ScZrZn2 (space group Fm-3m, no. 225); PBE; ΔH_f -0.3 eV per atom